amorphous InGaZnO4 (cooled at 3 K/ps), O atom (bonded to 1 In and 2 Ga; 2.71 Å from the defect) at interstitial H (charge -1; as H on metal; nearest metals Zn at 1.5 Å, Ga at 2.5 Å, Ga at 2.7 Å, In at 2.9 Å and Ga at 3.0 Å); HSE06 on r2SCAN geometries (remark: such values missed their lab check; a learned potential made the glass; usually not the lowest form at this charge; includes a lasting rearrangement of the glass); ¹⁷O quadrupole coupling C_Q (eQV_zz/h) 5.87 MHz